Ag2SnSb [P21/m]; DFT (r2SCAN); a-axis length: 6.254 angstrom; lattice parameter b: 3.432 angstrom; unit-cell edge length c: 8.585 angstrom
ZrTi3Ge3Si5 [P2], gallium-for-germanium substitution (next to 2 Ge, 7 Si, 3 Ti and 2 Zr), 1 in 9; DFT (r2SCAN); a-axis length: 4.942 angstrom; lattice parameter b: 8.514 angstrom; unit-cell edge length c: 5.026 angstrom; average bond length at the dopant site (14 nearest neighbors): 2.922 angstrom; change in average atomic volume: 0.129 %
Ru5Si3 [Pbam], cobalt-for-ruthenium substitution (next to 7 Ru and 6 Si), 1 in 20; DFT (r2SCAN); a-axis length: 5.266 angstrom; lattice parameter b: 9.778 angstrom; unit-cell edge length c: 3.977 angstrom; average bond length at the dopant site (13 nearest neighbors): 2.643 angstrom; change in average atomic volume: -0.462 %
HfTiMo2W2O18 [I4mm]; DFT (r2SCAN) (remark: doubtful: the cells may be in different spin or electronic states, so their differences needn't come from the stated change); a-axis length: 5.362 angstrom; unit-cell edge length c: 24.38 angstrom